DFT results

We ran DD-RSH-CAM with spin-orbit coupling on cubic BaSnO3 (Pm-3m) and found that its calculated excess of the smallest direct bandgap over the fundamental bandgap at the DD-RSH-CAM level is 0.33 eV. When Ba3HfO4(O2) (P2/m) is calculated with DD-RSH-CAM with spin-orbit coupling, the calculated excess of the smallest direct bandgap over the fundamental bandgap at the DD-RSH-CAM level is 0.03 eV. We ran DD-RSH-CAM with spin-orbit coupling on ZnGa2SnAs2P2 (C2) and found that its calculated excess of the smallest direct bandgap over the fundamental bandgap at the DD-RSH-CAM level is 0.03 eV. We ran DD-RSH-CAM with spin-orbit coupling on LiSr2Mg2AlN4 (P21/m) and found that its calculated excess of the smallest direct bandgap over the fundamental bandgap at the DD-RSH-CAM level is 0.05 eV. We ran DD-RSH-CAM with spin-orbit coupling on TaNCl2 (C2/m) and found that its calculated excess of the smallest direct bandgap over the fundamental bandgap at the DD-RSH-CAM level is 0.29 eV. We ran DD-RSH-CAM with spin-orbit coupling on LuCuZnSe3 (R3m) and found that its calculated excess of the smallest direct bandgap over the fundamental bandgap at the DD-RSH-CAM level is 0.56 eV. When Cs2Cd3S4 (Ibam) is calculated with DD-RSH-CAM with spin-orbit coupling, the calculated excess of the smallest direct bandgap over the fundamental bandgap at the DD-RSH-CAM level is 0.00 eV. We ran DD-RSH-CAM with spin-orbit coupling on stillwellite-type BaBPO5 and found that its calculated excess of the smallest direct bandgap over the fundamental bandgap at the DD-RSH-CAM level is 0.00 eV. We ran DD-RSH-CAM on B6O3N4 (P31m) and found that its calculated excess of the smallest direct bandgap over the fundamental bandgap at the DD-RSH-CAM level is 0.00 eV. We ran DD-RSH-CAM with spin-orbit coupling on Li2Sn2Te3 (P-3m1) and found that its calculated excess of the smallest direct bandgap over the fundamental bandgap at the DD-RSH-CAM level is 0.00 eV. We ran DD-RSH-CAM with spin-orbit coupling on LaBiGa2O6 (Cmc21) and found that its calculated excess of the smallest direct bandgap over the fundamental bandgap at the DD-RSH-CAM level is 0.13 eV. When BeWN2 (P63mc) is calculated with DD-RSH-CAM with spin-orbit coupling, the calculated excess of the smallest direct bandgap over the fundamental bandgap at the DD-RSH-CAM level is 0.17 eV.